DFT results

[r²SCAN+D3(BJ)] BaCuTeF in P4/nmm: volume = 22.5 Å³/atom
[HSE] CoFe10Pd in C2/m, no. 12, uniaxial [010] strain of -1%: theoretical band gap Eg = 0.00 eV
[GGA-PBEsol] Pb4CdSe5 in Immm: volume = 27.2 Å³/atom
[PBEsol+DMFT] Mn3Co4Ga in P4/mmm: max. long-lived d moment (PM state) = 3.311 μ_B, largest instantaneous d-shell moment m_inst = 3.522 μ_B
[EAM (force field)] PdPt5 in C2/m: volume = 15.0 Å³/atom
[GW (G₀W₀@HSE06)] ZnScAlSe2Te2 in C2: theoretical band gap Eg = 2.17 eV
[r²SCAN+D4] As2KNaRb4 in P-6m2, no. 187 (remark: doubtful: it includes the strain energy of another functional's geometry): formation energy from the elements = -0.42 eV atom⁻¹
[GGA-PBEsol] Ni3O8RuSr in R-3m, no. 166: theoretical band gap Eg = 0.00 eV